Computed values

## the transition state in the aqueous cleavage of the Sn-O bond of Sn(OH)2F-OSn(OH)3 (a cluster model of SnO2) by OH⁻, 3 further explicit waters, etchant at 1 mol/L, hydrolysis; at this point: Sn-O breaks
ωB97M-V/SMD//B3LYP-D4 results
Wiberg bond order between the central Sn and the leaving O: 0.05

## TS of Sn-O bond scission in Sn(OH)3-OSn(OH)3 (SnO2 cluster model) via acid hydrolysis by H3O⁺ in aqueous solution, 2 further explicit waters, etchant at 1 mol/L, hydrolysis; at this point: Sn-O breaks
ωB97M-V/SMD//B3LYP-D4 results
Wiberg bond order between the central Sn and the leaving O: 0.04